Calculated properties

formula, system, method, remark, quadrupole coupling C_Q of ¹⁷O [MHz]
amorphous InGaZnO4 of low density (5.53 g/cm³), "O atom (bonded to 2 In and 1 Zn; 3.89 Å from the defect) at an O vacancy (charge +2; the missing O was bonded to 2 In and 1 Ga; nearest metals In at 2.2 Å, Ga at 2.3 Å, In at 2.4 Å, In at 3.3 Å and Ga at 3.6 Å)", LAK on r2SCAN geometries, "such values missed their lab check; a learned potential made the glass; the sign means little, as η is near 1", -2.70